With r2SCAN+rVV10, we obtain for C16H10CrO6S (space group P21/m) an oxygen 2p occupation number per atom of 4.3, a barycentre of the filled part of the O 2p band referenced to the valence band edge Ev of -6.20 eV, a sulfur 3p occupation number per atom of 3.8 and a barycentre of the filled part of the S 3p band referenced to the valence band edge Ev of -3.24 eV.

Calculations on PdBaSeO6 (space group P312, #149) with HSE06 yield a computed minimum direct band gap of 3.24 eV and a computed band gap with SOC of 3.19 eV.

Calculations on NbHfSr2O6 (space group P4/mmm, #123) with r²SCAN yield a computed band gap Eg of 0.00 eV.

With r²SCAN, we obtain for GaRh2YGe (space group I4mm, #107) an unscreened intraband plasma energy of 4.86 eV, an unscreened plasma energy (minimum over polarisation directions) of 4.05 eV, a lowest bulk plasmon energy of 14.92 eV, a plasmonic FOM (−Re ε/Im ε) at 633 nm of 0.19, an opaque-surface solar absorptance α_sol of 43 % and a luminous transmittance of a 10 nm thick film of 32 %.

With r2SCAN+rVV10, we obtain for Ba2CuO2I2 (space group I4/mmm) a shortest Cu–O bond length of 2.07 Å, a shortest Ba–O bond length of 2.74 Å and a shortest Ba–I bond length of 3.45 Å.

With r²SCAN, we obtain for ZnIr2La3 (space group Pnma, #62) a formation energy per atom of -0.66 eV/atom.

Calculations on SnPtHoLi (space group F-43m, #216) with r²SCAN (remark: 4f levels left out) yield an energy above hull (E_hull) of 0.0 meV/atom, a ρ_calc of 10.9 g cm⁻³ and a DFT+SOC formation energy of -1.001 eV/atom.

Calculations on YAlSi (space group Cmcm) with r²SCAN yield an unscreened intraband plasma energy of 4.31 eV, an unscreened plasma energy (minimum over polarisation directions) of 3.13 eV, a lowest bulk plasmon energy of 15.39 eV, an opaque-surface solar absorptance α_sol of 45 %, a luminous transmittance of a 10 nm thick film of 21 % and a hyperbolic bandwidth of 0.00 eV.

With r²SCAN, we obtain for TaPbSe2 (space group P-6m2, #187) an average net Bader charge per Pb atom of 0.43 e, an average net Bader charge per Ta atom of 1.51 e and an average net Bader charge per Se atom of -0.97 e.

Calculations on RbFeCl3·2H2O (space group Pcca, #54) with r2SCAN+U shifted to the HSE06 gap yield an index of refraction along a at a wavelength of 589 nm of 1.71, a real part of the refractive index for E ∥ b at 589 nm of 1.64 and a refractive index along the c axis at 589 nm of 1.67.

With r2SCAN+rVV10 shifted to the HSE06 gap, we obtain for AgAlSnTe4 (space group I-4) a computed absorption threshold measured from the band-gap energy of 0.46 eV, a direct absorption edge (α = 10 μm⁻¹) of 1.98 eV, a 589 nm absorption coefficient due to k-conserving transitions of 24 per μm and an ideal solar cell efficiency η (thickness L = 0.5 μm, direct absorption) of 19.2 %.

Calculations on SnCoZr (space group F-43m, #216) with r²SCAN yield a volume-normalized absorption cross section of a small nanosphere in water (400–700 nm) of 9.3 μm²/μm³ and a volume-normalized absorption cross section of a small nanosphere in water (700–1350 nm) of 4.3 μm²/μm³.

With r²SCAN, we obtain for Sc2Se (space group C2/m) an intensity reflection coefficient at 450 nm of 36 %, an intensity reflection coefficient at 550 nm of 42 %, an intensity reflection coefficient at 633 nm of 42 % and an intensity reflection coefficient at 650 nm of 42 %.

Calculations on Au2LaBa (space group Pmn21, #31) with r²SCAN yield an elastic constant C44 of 13.7 GPa, an elastic constant C55 of 18.3 GPa and an elastic constant C66 of 17.1 GPa.

With r²SCAN, we obtain for FeZr3 (space group Pnma, #62) a shortest Zr–Fe bond length of 2.48 Å.

Calculations on ScNiF6 (space group R-3, #148) with r2SCAN+U yield a nickel 3d occupation number per atom of 7.6, a barycentre of the filled part of the Ni 3d band referenced to the valence band edge Ev of -4.12 eV, a scandium 3d occupation number per atom of 1.0, a barycentre of the filled part of the Sc 3d band referenced to the valence band edge Ev of -2.19 eV, a fluorine 2p occupation number per atom of 5.6 and a barycentre of the filled part of the F 2p band referenced to the valence band edge Ev of -1.56 eV.